{"compound": "phosphorus substituting for a threefold-coordinated silicon atom bonded to three nitrogen atoms close to the interface of SiO2 on Si3N4", "system": "z = 6.8 Å into amorphous Si3N4, with z = 0 at interface 1", "method": "r²SCAN", "remark": "one site in one model; a metastable level in HSE06; the glass itself may hold the carrier; the same calculation in HSE06 missed its lab check", "(+1/0) charge transition level above the VBM of amorphous Si3N4 [eV]": 0.63, "(0/-1) charge transition level above the VBM of amorphous Si3N4 [eV]": 2.82}